[PBEsol] AlZn2PdPt2Ti3 (Amm2, No. 38): DOS near E_F (about ±0.4 eV) = 0.639 states/eV per atom
[PBEsol+DMFT] Mn3Se4Te2 (P3m1), S substituting for Se (site 3 of 4), 1 in 16: maximum dynamically screened moment of a d shell in the paramagnetic state = 3.246 μB, largest unscreened (instantaneous) d-shell local moment = 3.468 μB
[r2SCAN] VCr4Te8 (P-3m1, No. 164), Cr-site Cd (8-fold site), substitution level 1/8: ΔE_sub = 0.50 eV
[rVV10] CoSe (P-3m1), neutral Co interstitial, 36-atom cell, Co-rich: formation energy = 1.09 eV
[HSE06] antiperovskite SnSr3O (Pm-3m, No. 221), O-site S, substitution level 1/7: ΔE_sub = 2.09 eV
[vdW-DF-cx] Ni3RhSr2Sb4 (P-4m2, No. 115), neutral Ni monovacancy (5-fold site), 30 atoms/cell: DOS near E_F (about ±0.4 eV) = 0.634 states/eV per atom
[BEEF-vdW] SrAu2Cu (R-3m): DOS near E_F (about ±0.4 eV) = 0.285 states/eV per atom
[PBEsol] Co3PdPtNi3 (Fmmm): DOS near E_F (about ±0.4 eV) = 1.259 states/eV per atom, spin polarization near the Fermi level = -65.71 %, max. atomic spin moment m_s = 1.812 μB, energy relative to the composition-weighted average of Co3Pt2Ni3 and Co3Pd2Ni3 in their Pmmm forms = -3.516 meV/atom